Computed values

* polar orthorhombic (Pca21) ZrO2 with Ge on 6.25% of the cation sites, (001) film at 0% biaxial strain, one quasi-random Zr30Ge2O64 cell, uniform polarization reversal with oxygen crossing the cation planes, through Pbcm: HSE06 on r2SCAN+rVV10 geometries computed band gap (at the transition state) 5.08 eV
* clean, unfunctionalized surface of amorphous Al$_2$O$_3$, tetrakis(ethylmethylamido)hafnium adsorbed, 1.11 nm² periodic slab model: transition-state theory on optB88-vdW//r2SCAN+rVV10 (remark: not checked against measurements; crowded by its periodic images; includes a rearrangement of the surface; one patch of a glass that a learned potential made) Arrhenius parameter E$_a$ of molecular desorption at 250 °C 4.39 eV, 150 °C rate constant for desorption as the intact molecule, as log10(k/s⁻¹) -28.0, 250 °C rate constant for desorption as the intact molecule, as log10(k/s⁻¹) -18.0, 350 °C rate constant for desorption as the intact molecule, as log10(k/s⁻¹) -11.2, 450 °C rate constant for desorption as the intact molecule, as log10(k/s⁻¹) -6.3
* Br substituting for one Al atom at a depth of 2.2 Å in Al/Rh-terminated RhAl(110): r2SCAN+rVV10 on rescaled rev-vdW-DF2 geometries (remark: the same calculation in rev-vdW-DF2 missed its lab check on pure metals) formation energy of substitutional Br on the Al site relative to HBr(g) − 1/2 H$_2$(g) and Al(s) 6.03 eV, segregation energy relative to the equivalent site 4.3 Å below the surface (negative if this site is favored) -0.72 eV
* W(110) (clean surface), reaction [C2H3O2]* + WCl5 → Cl* + [C2H3O2]WCl4* at a full inhibitor layer of acetic acid (bound by AcOH → C2H3O2* + ½ H2; 7.4 per nm²), A = 1.48 nm², P = 10 Pa: transition-state theory on rev-vdW-DF2//r2SCAN+rVV10 (remark: not checked against measurements; from a constrained structure, not a true saddle; the adsorbed precursor is ionized, so this holds only at about one per cell; the final products' energy is unknown; with estimated vibrations) log10 of the net turnover frequency in s⁻¹ at 250 °C, neglecting competing reactions -32.6, log10 of the net turnover frequency in s⁻¹ at 400 °C, neglecting competing reactions -25.5, log10 of the net turnover frequency in s⁻¹ at 550 °C, neglecting competing reactions -20.9
* Ru(0001) (clean surface), reaction Ru(PhEt)(Et-chd) → Ru(PhEt)* + Et-chd* (Ru(PhEt)(Et-chd) = (1-ethyl-1,4-cyclohexadiene)(ethylbenzene)ruthenium) at a full inhibitor layer of acetic acid (bound by AcOH → C2H3O2* + ½ H2; 7.6 per nm²), 1.57 nm² periodic slab model: optB88-vdW//r2SCAN+rVV10 (remark: not checked against measurements; a structure isn't fully relaxed; a surface atom is drawn up, over an unknown barrier; from a constrained structure, not a true saddle; its electronic state is in doubt) ΔE$_{TS}$ (vs. separated reactants) 5.44 eV, activation barrier from the adsorbed state 6.12 eV, shift of the transition-state energy by the inhibitor, inhibited less uninhibited surface, each at its best site 7.26 eV
* F on O's site in amorphous In-Ga oxide (In:Ga = 3:1), at an O site originally bonded to Ga at 1.97 Å, In at 2.12 Å, In at 2.19 Å, In at 2.32 Å, Fermi level at the conduction band minimum, against ½F2 and ½O2: DD-PBE0 (remark: a learned potential made the glass; not checked against measurements; one site in one model) energy of formation for charge state +1 -1.29 eV, energy of formation for charge state -1 0.52 eV
* intermetallic RhPb (P6/mmm, no. 191), DFT-r2SCAN optimised crystal structure: r2SCAN + Boltzmann transport with a constant mean free path (remark: this method missed its lab check; so anisotropic that a polycrystal's value can lie far from the mean) ordinary R$_H$ (B ∥ a, B → 0, 295 K) 0.225 ×10⁻¹⁰ m³/C, ordinary Hall resistivity per unit field ρ$_H$/B at 295 K for weak B along c (negative for electron-like conduction) -23.9 ×10⁻¹⁰ m³/C, ordinary Hall coefficient R$_0$ in the weak-field limit at 295 K, averaged over directions (negative for electron-like carriers) -7.82 ×10⁻¹⁰ m³/C
* OH-terminated amorphous SiO$_2$ (4.1 OH nm⁻²), TaCl5 adsorbed on a full inhibitor layer of (dimethylamino)trimethylsilane (bound by SiMe3(NMe2) + H* → SiC3H9* + C2H7N; 2.8 per nm²), 1.45 nm² periodic slab model: transition-state theory on ωB97M-V//r2SCAN+rVV10 (remark: not checked against measurements; one patch of a glass that a learned potential made; the slab has a lower form; with estimated vibrations) 250 °C rate constant for desorption as the intact molecule, as log10(k/s⁻¹) 12.1, 400 °C rate constant for desorption as the intact molecule, as log10(k/s⁻¹) 13.1
* (11-20)-cut slab of B4 (wurtzite, P63mc) AlN with 10 cationic layers and vacuum on both sides, adsorbate density 1 NH$_3$/27 Å² on each face: PBEsol on r2SCAN+rVV10 geometries (remark: not checked against measurements; sensitive to the arrangement of H) size of the vacuum-level shift from one face to the other 0.00 eV
* reaction SiI* → I* + Si* on Si-terminated C49-TiSi2(021) (axes a < c < b): r2SCAN+rVV10//rev-vdW-DF2 (remark: not checked against measurements) reaction energy with each species adsorbed separately -0.35 eV
* Al2Ca (Fd-3m), interstitial Al, in an open site, not as a dumbbell, lowest such form found: RPBE + dilute-defect thermodynamics with r2SCAN vibrations (remark: not checked against measurements) base-10 logarithm of the equilibrium number of defects per lattice site at 400 °C in the stoichiometric compound -18.3, log10 of the equilibrium defect concentration per lattice site at 400 °C with 0.2 at.% excess Al -16.4, log10 of the equilibrium defect concentration per lattice site at 400 °C with 0.2 at.% excess Ca -20.7
* the aqueous cleavage of the Ge-O bond of GeH2(SiH3)-OH (a cluster model of SiGe) by HCl, 3 further explicit waters, etchant at 1 mol/L, its parts already together, associative path: ωB97M-V/SMD//B3LYP-D4 (remark: this method missed its lab check; no saddle was found, so a constrained structure stands in for it; in ωB97M-V/SMD it lies below a neighboring minimum, so is no barrier from that side) ΔG(isolated reactants → transition state 2) for cleavage of the Ge–O bond at 25 °C -9.5 kJ mol⁻¹
* gaseous TaO2I, name: iododioxotantalum: ωB97M-V//ωB97X-D3(BJ) (remark: not checked against measurements) vertical ionization energy 10.20 eV, adiabatic ionisation energy 9.81 eV, adiabatic electron affinity 2.82 eV
* substitutional N at the O site in a-InGaZnO with In:Ga:Zn = 3:1:1, former O site (originally 3 × Zn at 1.96/2.06/2.14 Å, 1 × In at 2.08 Å): DFT-HSE06 (remark: a learned potential made the glass; not checked against measurements, and a related check on crystals missed; the RPA puts such levels lower in energy; one site in one model) charge-state transition level (+/-) under the CBM 0.28 eV
* the product complex of the gas-phase silylation Ni(CH2CHCH2)Cp + SiH4 → Ni(CH2CHCH2)(SiH3) + CpH, singlet: ωB97X-D3(BJ) distance between the H and C atoms that become bonded in the reaction 1.10 Å, bond order (Mayer) of the H–C bond formed on going from reactants to products 0.93
* intermetallic NiAl (Pm-3m, no. 221), freestanding 3.04-nm-thick (110)-oriented thin film, thickness: 15 atomic layers, adsorbate: H (ordered, top side only), coverage: 8.6 atoms/nm²: DFT-r2SCAN (remark: this method missed its lab check on elements' work functions) average work function of the top and bottom surfaces 4.60 eV
* isolated neutral B–Ga atom pair, collision: head-on, energy: CM frame, electronic state: lowest found: scalar-relativistic r2SCAN (remark: not checked against measurements) minimum approach distance at an energy of 1000 eV 0.3322 Å, minimum approach distance at an energy of 3000 eV 0.2029 Å
* amorphous InGaZnO4, Ga atom (bonded to 5 O; to 4 O without the defect; 2.40 Å from the defect) at interstitial H (charge +1; as a hydroxyl; nearest metals Ga at 2.4 Å, Ga at 2.7 Å, Zn at 2.7 Å, Ga at 2.8 Å and Ga at 3.2 Å): HSE06 on r2SCAN geometries (remark: such values missed their lab check; a learned potential made the glass; includes a lasting rearrangement of the glass) C_Q (e²qQ/h) of ⁷¹Ga -9.5 MHz
* sphalerite-type CdTe, Cu substituting for Cd (Cu$_{\mathrm{Cd}}$): DFT-HSE06 nearest-neighbor Cu-Te distance (charge state -1) 2.61 Å, displacement of Cu from the lattice site in charge state -1 0.03 Å
* hydrogen interstitial (H_i) in a-In-Ga-Zn-O with In:Ga:Zn = 2:1:2, in charge state -1, bonded as H–O(Zn)2(In) with O–Zn 2.06, 2.10 Å and O–In 2.14 Å, next O 1.62 Å from H: DFT-r2SCAN (remark: a learned potential made the glass; this method's wavenumbers just missed their lab check) harmonic O–H stretch wavenumber 3037 cm⁻¹, d(O–H) 0.999 Å, Bader charge on H 0.63 e
* fcc Cu(111) / Ti-terminated C49 TiSi2(010) junction, stack given from the bottom up, 16/7 in-plane cell matching, maximum strain 0.5%, parallel close-packed rows: LAK + Landauer transport (remark: the same calculation in r2SCAN missed its lab check on sharp joins of pure metals; an idealized interface) specific resistance 9.45 fΩ m², mean electron reflection probability for incidence from the lower Cu 92.6 %, mean interface reflection probability for electrons from the upper TiSi$_2$ 62.2 %, conductance per area from the Landauer formula 0.08195 ×10¹⁵ S/m²
* amorphous phase of In-Ga-Zn-O with 4:1:1 cation stoichiometry, O atom (bonded to 2 In and 2 Zn; 3.15 Å from the defect) at an O vacancy (charge 0; the missing O was bonded to 1 In, 1 Ga and 2 Zn; nearest metals Ga at 1.6 Å, In at 1.7 Å, Zn at 2.4 Å, Zn at 2.5 Å and Zn at 3.5 Å): LAK on r2SCAN geometries (remark: such values missed their lab check; a learned potential made the glass) nuclear quadrupole coupling constant C_Q of ¹⁷O -1.63 MHz
* amorphous In-Ga-Zn oxide (In:Ga:Zn = 3:2:1), O atom (neighbours Zn at 2.03 Å (which has 5 O), In at 2.13 Å (5 O), In at 2.17 Å (5 O), In at 2.19 Å (4 O); 2.76 Å from the defect) at an O vacancy (charge +1; the missing O was bonded to 3 In and 1 Ga; nearest metals In at 1.9 Å, In at 2.3 Å, In at 2.5 Å, Ga at 2.8 Å and In at 3.8 Å): HSE06 on r2SCAN geometries (remark: not checked against measurements; a learned potential made the glass; it may ionize in a larger cell; this form is never the stable one in HSE06) oxygen-17 isotropic hyperfine coupling (HFC) -119 MHz, ¹⁷O hyperfine coupling A$_{xx}$ (smallest-magnitude principal value) -104 MHz, ¹⁷O hyperfine principal value (intermediate in magnitude) -105 MHz, ¹⁷O hyperfine tensor eigenvalue of greatest magnitude -147 MHz
* non-crystalline Ga-Zn oxide of metal composition Ga:Zn = 2:1, Zn atom (bonded to 4 O at 1.95 to 2.11 Å), defect-free, melt-quenched sample 2: DFT-r2SCAN (remark: such values missed their lab check; a learned potential made the glass) ⁶⁷Zn quadrupolar coupling constant C_Q 24.0 MHz, asymmetry parameter η of the electric field gradient tensor 0.51
* gas-phase dissociative electron attachment e⁻ + SiHMeCl → SiHMe + Cl⁻: CCSD(T)//ωB97X-D3(BJ) (remark: not checked against measurements) thermochemical threshold at 0 K 0.17 eV
* gas-phase reaction Ga(iPr)3 + H2O → Ga(iPr)2(OH) + C3H8: PBE0-D3(BJ) size of the imaginary frequency along the reaction coordinate at the transition state 1312 cm⁻¹, length of the O-H bond being cleaved at the first-order saddle point 1.208 Å, length of the Ga-C bond being cleaved at the first-order saddle point 2.225 Å, TS C-H bond distance (bond being made) 1.459 Å, TS Ga-O bond distance (bond being made) 2.034 Å
* the reaction SiHF* → SiH* + F* on Ir(111): RPBE//rev-vdW-DF2 (remark: not checked against measurements) reaction energy with each species adsorbed separately 1.18 eV
* splitting of chemisorbed AlBrCl₂ into adsorbed AlCl₂ and a bromine adatom on Al-terminated Al₃Ti(110): rev-vdW-DF2 (remark: this method missed its lab check) activation energy from the adsorbed reactant 0.15 eV, transition-state energy relative to the gas-phase reactant -1.96 eV
* gas-phase dissociative ionization e⁻ + GeMeF → GeF + CH3⁺ + 2 e⁻: CCSD(T)//ωB97X-D3(BJ) (remark: not checked against measurements) thermochemical threshold at 0 K 12.60 eV
* reaction CHC* → CH* + C* on Al/Sc-terminated Al3Sc(111) precovered with 13.8 N per nm², periodic surface cell of 1.16 square nanometres: RPBE//rev-vdW-DF2 (remark: the surface itself rearranges; the layer rearranges into a lower form than its reference; the layer has a lower arrangement that the search missed; the barrier may be too high, as the path starts above the reactants' lowest state; counts from the reactant's rearranged layer; the top may be too high, as its layer is in a higher form than the reactant's; the layer is metastable) activation energy from the adsorbed reactant 3.14 eV
* HfI$_4$(s), infinite chains, sp. gr. C2/c, primitive cell containing 4 f.u.: rev-vdW-DF2 ρ 5.732 g/cm3, length of the unique-axis lattice vector 11.694 Å
* wurtzite BeO (P6$_3$mc, no. 186), P in an interstitial position (P$_{\mathrm{i}}$), under the most favourable growth conditions for the dopant, Δμ_P = 0 eV relative to the elemental phase: r2SCAN with HSE06 band edges (remark: a lower state may be missing; the guest may have taken a host atom's site; an unsure finite-size correction; not checked against measurements) E$_f$(q = +3, E$_F$ = E$_{VBM}$) -0.47 eV, E$_f$(q = -3, E$_F$ = E$_{VBM}$) 31.15 eV